Simulation summary

We ran HSE06 on a complex of H in an interstitial position and In incorporated on the Hf sublattice in monoclinic HfO2 and found that its metastable charge-state transition level (0/−1) referenced to the VBM is 5.59 eV, its metastable charge-state transition level (0/−1) under the CBM is 0.09 eV, its metastable charge-state transition level (−1/−2) referenced to the VBM is 3.12 eV and its metastable charge-state transition level (−1/−2) under the CBM is 2.57 eV.

We ran HSE06 on F on O's site next to N on O's site in anatase TiO2 (I41/amd) (remark: F_O–N_O(+8) may not be converged) and found that its metastable charge-state transition level (+8/+7) referenced to the VBM is 1.28 eV and its metastable charge-state transition level (+8/+7) under the CBM is 2.37 eV.

We ran HSE06 on a complex of F incorporated on the O sublattice and C incorporated on the O sublattice in c-In2O3 (remark: C_O–F_O(+7) may not be converged) and found that its metastable charge-state transition level (+7/+6) referenced to the VBM is 1.12 eV and its metastable charge-state transition level (+7/+6) under the CBM is 1.49 eV.

When C on N's site next to Ge on Al's site in wurtzite AlN (P63mc) is calculated with r2SCAN, the metastable charge-state transition level (−1/−2) referenced to the VBM is 4.49 eV.

When a complex of Ga incorporated on the Hf sublattice and Ga incorporated on the Hf sublattice in ordered Hf0.5Zr0.5O2 (Pc) (ordered alloy phase) is calculated with r2SCAN (remark: the host may rearrange around Ga_Hf–Ga_Hf(0)), the metastable charge-state transition level (0/−1) referenced to the VBM is 1.02 eV.

When a complex of Si incorporated on the La sublattice and Ge incorporated on the La sublattice in hexagonal La2O3 (P-3m1) is calculated with HSE06, the metastable charge-state transition level (−1/−2) referenced to the VBM is 4.13 eV and the metastable charge-state transition level (−1/−2) under the CBM is 1.18 eV.

We ran r2SCAN on Si on Sb's site next to a vacancy of Sb in zinc-blende GaSb (F-43m) (remark: Si_Sb–v_Sb can rearrange into a lower defect) and found that its metastable charge-state transition level (+2/+1) referenced to the VBM is -0.02 eV and its metastable charge-state transition level (0/−1) referenced to the VBM is 0.42 eV.

We ran HSE06 on P on Si's site next to a vacancy of O in HfSiO4 (I41/amd) and found that its metastable charge-state transition level (0/−1) referenced to the VBM is 5.65 eV, its metastable charge-state transition level (0/−1) under the CBM is 1.59 eV, its metastable charge-state transition level (−1/−2) referenced to the VBM is 6.08 eV, its metastable charge-state transition level (−1/−2) under the CBM is 1.16 eV, its metastable charge-state transition level (−2/−3) referenced to the VBM is 5.69 eV and its metastable charge-state transition level (−2/−3) under the CBM is 1.55 eV.

When a vacancy of O next to interstitial H in cubic Y2O3 (Ia-3) is calculated with r2SCAN (remark: the atom fills the vacancy), the metastable charge-state transition level (+2/+1) referenced to the VBM is 0.21 eV, the metastable charge-state transition level (+1/0) referenced to the VBM is 4.14 eV and the metastable charge-state transition level (0/−1) referenced to the VBM is 4.14 eV.

We ran r2SCAN on a complex of Cu in an interstitial position and Al incorporated on the Si sublattice in low quartz (SiO2) and found that its metastable charge-state transition level (0/−1) referenced to the VBM is 6.26 eV.

When a complex of the N vacancy and P incorporated on the N sublattice in wurtzite GaN is calculated with r2SCAN, the metastable charge-state transition level (+3/+2) referenced to the VBM is -0.12 eV and the metastable charge-state transition level (+2/+1) referenced to the VBM is -0.14 eV.

When a complex of an O self-interstitial and Ta incorporated on the Zr sublattice in baddeleyite (ZrO2) is calculated with HSE06 (remark: Ta_Zr–O_i(+1) is lower with its parts further apart), the metastable charge-state transition level (+1/0) referenced to the VBM is 2.45 eV and the metastable charge-state transition level (+1/0) under the CBM is 2.76 eV.

We ran HSE06 on a complex of O incorporated on the N sublattice and Ge incorporated on the Si sublattice in beta-Si3N4 and found that its metastable charge-state transition level (+1/0) referenced to the VBM is 3.28 eV, its metastable charge-state transition level (+1/0) under the CBM is 2.50 eV, its metastable charge-state transition level (0/−1) referenced to the VBM is 2.67 eV and its metastable charge-state transition level (0/−1) under the CBM is 3.11 eV.

When a complex of N incorporated on the O sublattice and Hf incorporated on the Al sublattice in corundum (Al2O3) is calculated with r2SCAN (remark: Hf_Al–N_O(+4) may not be converged), the metastable charge-state transition level (+4/+3) referenced to the VBM is -0.56 eV.

When a complex of F incorporated on the O sublattice and F incorporated on the O sublattice in MgO (Fm-3m) is calculated with PBE0, the metastable charge-state transition level (+2/+1) referenced to the VBM is 6.39 eV and the metastable charge-state transition level (+1/0) referenced to the VBM is 6.35 eV.

When P on Si's site in Si2N2O (Cmc21) is calculated with PBE0 (remark: some electrons of P_Si(-3) may be the host's own), the metastable charge-state transition level (−2/−3) referenced to the VBM is 6.05 eV.

We ran HSE06 on a complex of H in an interstitial position and O incorporated on the N sublattice in BN (F-43m) and found that its metastable charge-state transition level (+2/+1) referenced to the VBM is 2.75 eV, its metastable charge-state transition level (+2/+1) under the CBM is 3.05 eV, its metastable charge-state transition level (+1/0) referenced to the VBM is 2.19 eV and its metastable charge-state transition level (+1/0) under the CBM is 3.60 eV.

We ran r2SCAN on a complex of the Sc vacancy and Al incorporated on the Sc sublattice in cubic Sc2O3 (Ia-3) and found that its metastable charge-state transition level (0/−1) referenced to the VBM is 1.29 eV, its metastable charge-state transition level (−1/−2) referenced to the VBM is 1.04 eV and its metastable charge-state transition level (−2/−3) referenced to the VBM is 1.15 eV.

We ran r2SCAN on a complex of Na in an interstitial position and a substitutional C impurity in c-Si (remark: the host may rearrange around C_Si–Na_i(0); the host may rearrange around C_Si–Na_i(-1)) and found that its metastable charge-state transition level (0/−1) referenced to the VBM is 0.51 eV.

When F on O's site next to N on O's site in ZrSiO4 (I41/amd) is calculated with r2SCAN (remark: F_O–N_O(+5) may not be converged; the host may rearrange around F_O–N_O(+5)), the metastable charge-state transition level (+5/+4) referenced to the VBM is 0.28 eV.

When Li on Be's site next to a vacancy of O in wurtzite BeO (P63mc) is calculated with r2SCAN (remark: Li_Be–v_O(-3) is lower with its parts further apart), the metastable charge-state transition level (−2/−3) referenced to the VBM is 8.17 eV.

When Cl on O's site next to S on O's site in β-Ga2O3 (C2/m) is calculated with r2SCAN (remark: Cl_O–S_O(+5) may not be converged), the metastable charge-state transition level (+5/+4) referenced to the VBM is 0.43 eV.

When a complex of the Zn vacancy and Hf incorporated on the In sublattice in InGaZnO4 (P2/m) (ordered alloy phase) is calculated with PBE0, the metastable charge-state transition level (0/−1) referenced to the VBM is 1.25 eV.

When a complex of H in an interstitial position and B incorporated on the C sublattice in 4H-SiC is calculated with HSE06, the metastable charge-state transition level (−1/−2) referenced to the VBM is 2.30 eV and the metastable charge-state transition level (−1/−2) under the CBM is 0.85 eV.